orthorhombic La6SnPbO4 (space group Cmmm, No. 65) / HSE (remark: doubtful: the cell and its end members may not have kept one structure) / energy of mixing ΔE_mix (reference states: La3SnO2 and La3PbO2, both in space group I4/mmm): 0.039 meV per atom